DFT results

β-Si3N4(0001) with NH2 and NH coverages of 6.0 and 6.0 nm⁻², band of the antisymmetric N-H stretch of NH2 bonded to Hf and Si (mixed with the N-H stretch of weakly hydrogen-bonded NH bonded to two Si; one mode per cell) at the reacting site after the step N-H* + Hf(NMe2)4 → N-Hf(NMe2)3* + HNMe2, 1.5 nm² cell
functional: r²SCAN+rVV10
remark: such values missed their lab check in r2SCAN+rVV10; the product may have lower forms; rough for a hydrogen-bonded group
ν_anh (Morse estimate): 3369 cm^-1